{"formula": "Ag2Au6BiSb", "sg": "C2", "xc": "HSE06 hybrid DFT", "DOS within ~0.2 eV of E_F [states/eV per atom]": 0.302}
{"formula": "VMnGaC", "sg": "P-3m1", "xc": "DFT-LDA", "DOS within ~0.2 eV of E_F [states/eV per atom]": 0.711, "spin polarization around the Fermi energy [%]": 11.17, "max. atomic spin moment m_s [Bohr magnetons]": 1.728}
{"formula": "orthorhombic Pb3Si3Sn2", "sg": "Amm2", "xc": "r2SCAN meta-GGA", "DOS within ~0.2 eV of E_F [states/eV per atom]": 0.119}
{"formula": "orthorhombic B2CoMn", "sg": "Pmc21", "case": "at 4 GPa", "xc": "r2SCAN meta-GGA", "DOS within ~0.2 eV of E_F [states/eV per atom]": 0.391, "spin polarization around the Fermi energy [%]": -51.41, "max. atomic spin moment m_s [Bohr magnetons]": 2.210, "M_orb for the most magnetic atomic species [Bohr magnetons]": 0.013}
{"formula": "tetragonal Ba2In7Sn", "sg": "P-4m2", "case": "-1.5% uniaxial strain along [110]", "xc": "r2SCAN meta-GGA", "remark": "doubtful", "DOS within ~0.2 eV of E_F [states/eV per atom]": 0.255}
{"formula": "monoclinic CoNi2PtSi4", "sg": "Pm", "case": "+2% uniaxial strain along [100], other dimensions held", "xc": "r2SCAN meta-GGA", "DOS within ~0.2 eV of E_F [states/eV per atom]": 0.263, "uniaxial stress (tension positive) [GPa]": 5.893}
{"formula": "alpha′-Ag3In", "sg": "Pm-3m", "case": "+2.4% uniaxial strain along [110], other dimensions held", "xc": "r2SCAN meta-GGA", "DOS within ~0.2 eV of E_F [states/eV per atom]": 0.289, "average Fermi velocity [10⁵ m/s]": 12.79, "strain-induced change in total energy [meV per atom]": 3.875, "uniaxial stress (tension positive) [GPa]": 2.691}
{"formula": "hexagonal ReSe2Te2V", "sg": "P-6m2", "case": "on the lattice of MoReSe2Te2", "xc": "DFT-LDA", "DOS within ~0.2 eV of E_F [states/eV per atom]": 0.723, "spin polarization around the Fermi energy [%]": -15.19, "max. atomic spin moment m_s [Bohr magnetons]": 0.670}
{"formula": "Nb3Cu", "sg": "P4/nmm", "xc": "MGGAC", "DOS within ~0.2 eV of E_F [states/eV per atom]": 0.845}
{"formula": "Ru4AgGa5", "sg": "P4/mmm", "xc": "HISS", "DOS within ~0.2 eV of E_F [states/eV per atom]": 0.260}
{"formula": "tetragonal IrTi", "case": "-0.8% uniaxial strain along [110]", "xc": "DFT-LDA", "DOS within ~0.2 eV of E_F [states/eV per atom]": 1.018, "average Fermi velocity [10⁵ m/s]": 4.215, "strain-induced change in total energy [meV per atom]": 0.440, "uniaxial stress (tension positive) [GPa]": -1.611}
{"formula": "hexagonal AsU", "sg": "P63/mmc", "case": "started as wurtzite", "lab value": "AsU (NaCl type, Fm-3m): ordered moment 2.1 μB (for U, type f1 magnetic phase, neutron diffraction)", "xc": "DFT-LDA", "DOS within ~0.2 eV of E_F [states/eV per atom]": 3.756, "average Fermi velocity [10⁵ m/s]": 0.630, "spin polarization around the Fermi energy [%]": 87.88, "max. atomic spin moment m_s [Bohr magnetons]": 2.101, "energy relative to the Pm-3m phase [meV per atom]": 470.8}
{"formula": "tetragonal AgBiCa", "sg": "P4/nmm", "xc": "r2SCAN meta-GGA", "DOS within ~0.2 eV of E_F [states/eV per atom]": 0.058}
{"formula": "PtCo5Ni4", "sg": "P3m1", "xc": "r2SCAN meta-GGA", "DOS within ~0.2 eV of E_F [states/eV per atom]": 0.895, "spin polarization around the Fermi energy [%]": -68.56, "max. atomic spin moment m_s [Bohr magnetons]": 2.026}
{"formula": "monoclinic HfSn2Te6", "sg": "C2/m", "case": "-1.5% uniaxial strain along [001], other dimensions held", "xc": "r2SCAN+D3(BJ)", "remark": "doubtful", "DOS within ~0.2 eV of E_F [states/eV per atom]": 0.433}
{"formula": "Hf3Ga3Al2", "sg": "Pmmm", "case": "on the lattice of Ti3Ga3Al2", "xc": "r2SCAN+SOC", "DOS within ~0.2 eV of E_F [states/eV per atom]": 0.379}